[PBEsol on r2SCAN+rVV10 geometries] a free-standing (001) film of 4 cation layers cut from polar orthorhombic (Pca21) HfO2, polar axis c, with 1 × (OH⁻ added on the positive face and H⁺ added on the negative face) per 26 Å² cell (remark: not checked against measurements; sensitive to the arrangement of H): difference in vacuum energy level, positively poled face minus negatively poled face = 0.01 eV